{"compound": "Ti2SbTe2", "space_group": "R-3m", "system": "sheet, 1 layer", "method": "r2SCAN+D3(BJ)", "mean distance to the closest neighbouring atom [Å]": 2.766, "vertical distance between the top and bottom atoms [Å]": 6.637, "unit-cell edge length a [Å]": 3.836}
{"compound": "(11-20) MgCdZn2Te4 surface", "space_group": "R3m", "system": "11.0 Å film", "method": "HSE06", "mean distance to the closest neighbouring atom [Å]": 2.671, "height difference between the highest and lowest nuclei in the film [Å]": 9.645, "minimum interatomic distance [Å]": 2.595}
{"compound": "Zr3In", "space_group": "P63/mmc", "system": "(10-10) surface, 10.8 Å film", "method": "r²SCAN", "mean distance to the closest neighbouring atom [Å]": 3.032, "height difference between the highest and lowest nuclei in the film [Å]": 8.834, "minimum interatomic distance [Å]": 2.969}
{"compound": "(0001) CrPd3Cu3 surface", "space_group": "P63/m", "system": "6.6 Å film", "method": "PBEsol", "remark": "not the ground state", "mean distance to the closest neighbouring atom [Å]": 2.546, "height difference between the highest and lowest nuclei in the film [Å]": 4.403, "minimum interatomic distance [Å]": 2.536}
{"compound": "ZrSn2PtSe8", "space_group": "C2", "system": "sheet, 2 layers", "method": "r2SCAN+rVV10", "mean distance to the closest neighbouring atom [Å]": 2.575, "vertical distance between the top and bottom atoms [Å]": 9.370, "average interlayer distance d [Å]": 6.147}
{"compound": "(11-20) AuIn2SnBi surface", "space_group": "P3m1", "system": "4.5 Å film", "method": "r²SCAN", "mean distance to the closest neighbouring atom [Å]": 2.888, "height difference between the highest and lowest nuclei in the film [Å]": 3.394, "minimum interatomic distance [Å]": 2.744}
{"compound": "(101) Zr5Fe4Rh surface", "space_group": "P4/mmm", "system": "9.3 Å film", "method": "PBEsol", "mean distance to the closest neighbouring atom [Å]": 2.623, "height difference between the highest and lowest nuclei in the film [Å]": 8.448, "minimum interatomic distance [Å]": 2.546}
{"compound": "WAlO4", "space_group": "P21/c", "system": "(010) surface, 4.5 Å film", "method": "r²SCAN", "mean distance to the closest neighbouring atom [Å]": 1.805, "height difference between the highest and lowest nuclei in the film [Å]": 4.326, "minimum interatomic distance [Å]": 1.773}
{"compound": "(11-20) SrIrCuZn surface", "space_group": "R3m", "system": "8.6 Å film", "method": "r²SCAN", "mean distance to the closest neighbouring atom [Å]": 2.568, "height difference between the highest and lowest nuclei in the film [Å]": 6.612, "minimum interatomic distance [Å]": 2.446}
{"compound": "InGa2As2Sb", "space_group": "Imm2", "system": "(100) surface, 6.3 Å film", "method": "r²SCAN", "mean distance to the closest neighbouring atom [Å]": 2.515, "height difference between the highest and lowest nuclei in the film [Å]": 5.029, "minimum interatomic distance [Å]": 2.430}
{"compound": "(100) EuGa2Al2 surface", "space_group": "I4/mmm", "system": "6.3 Å film", "method": "PBEsol", "mean distance to the closest neighbouring atom [Å]": 2.691, "height difference between the highest and lowest nuclei in the film [Å]": 4.511, "minimum interatomic distance [Å]": 2.503}
{"compound": "(100) molybdenum diphosphide surface", "space_group": "Cmc21", "system": "9.4 Å film", "method": "r²SCAN", "mean distance to the closest neighbouring atom [Å]": 2.260, "height difference between the highest and lowest nuclei in the film [Å]": 8.124, "minimum interatomic distance [Å]": 2.170}
{"compound": "(001) lacunar spinel Ti4GaS8 surface", "system": "9.8 Å film", "method": "r²SCAN", "mean distance to the closest neighbouring atom [Å]": 2.317, "height difference between the highest and lowest nuclei in the film [Å]": 7.921, "minimum interatomic distance [Å]": 2.236}
{"compound": "(11-20) Rb2YScS4 surface", "space_group": "P-3m1", "system": "5.9 Å film", "method": "HSE06", "mean distance to the closest neighbouring atom [Å]": 2.715, "height difference between the highest and lowest nuclei in the film [Å]": 4.997, "minimum interatomic distance [Å]": 2.415}
{"compound": "(001) HfTi4C2N3 surface", "space_group": "C2/m", "system": "9.7 Å film", "method": "r²SCAN", "mean distance to the closest neighbouring atom [Å]": 2.014, "height difference between the highest and lowest nuclei in the film [Å]": 8.812, "minimum interatomic distance [Å]": 1.874}
{"compound": "(010) YScTe3 surface", "space_group": "P21/m", "system": "8.4 Å film", "method": "HSE06", "mean distance to the closest neighbouring atom [Å]": 2.852, "height difference between the highest and lowest nuclei in the film [Å]": 7.329, "minimum interatomic distance [Å]": 2.760}
{"compound": "(10-10) Cs3Cl2Br surface", "space_group": "P-3m1", "system": "12.8 Å film", "method": "HSE06", "mean distance to the closest neighbouring atom [Å]": 3.347, "height difference between the highest and lowest nuclei in the film [Å]": 11.26, "minimum interatomic distance [Å]": 3.230}
{"compound": "RuPdGa2", "system": "(110) film, about 9 Å thick, with Sn for the outermost Ga", "method": "PBEsol", "mean distance to the closest neighbouring atom [Å]": 2.576, "vertical distance between the top and bottom atoms [Å]": 7.242, "nearest-neighbor distance between a substituted site and the rest of the film [Å]": 2.639}
{"compound": "(001) Sc2Ti2Sn2N surface", "space_group": "I4/mmm", "system": "22.1 Å film", "method": "r²SCAN", "mean distance to the closest neighbouring atom [Å]": 2.391, "height difference between the highest and lowest nuclei in the film [Å]": 19.37, "minimum interatomic distance [Å]": 2.087}
{"compound": "MgC2", "space_group": "P42/mnm", "system": "(100) surface, 11.8 Å film", "method": "HSE06", "mean distance to the closest neighbouring atom [Å]": 1.553, "height difference between the highest and lowest nuclei in the film [Å]": 10.68, "minimum interatomic distance [Å]": 1.243}
{"compound": "TaMoSe4", "space_group": "Pmma", "system": "sheet, 1 layer", "method": "r2SCAN+D3(BJ)", "mean distance to the closest neighbouring atom [Å]": 2.553, "vertical distance between the top and bottom atoms [Å]": 3.327, "unit-cell edge length a [Å]": 3.390, "unit cell dimension b [Å]": 5.881}
{"compound": "(110) Gd2AgZn surface", "space_group": "P4/mmm", "system": "7.6 Å film", "method": "PBEsol", "mean distance to the closest neighbouring atom [Å]": 3.028, "height difference between the highest and lowest nuclei in the film [Å]": 5.050, "minimum interatomic distance [Å]": 2.982}
{"compound": "(11-20) TaMoN surface", "space_group": "R3m", "system": "4.4 Å film", "method": "r²SCAN", "mean distance to the closest neighbouring atom [Å]": 2.014, "height difference between the highest and lowest nuclei in the film [Å]": 3.146, "minimum interatomic distance [Å]": 1.924}
{"compound": "La3NOS2", "space_group": "C2/m", "system": "(110) surface, 7.8 Å film", "method": "HSE06", "mean distance to the closest neighbouring atom [Å]": 2.382, "height difference between the highest and lowest nuclei in the film [Å]": 6.667, "minimum interatomic distance [Å]": 2.110}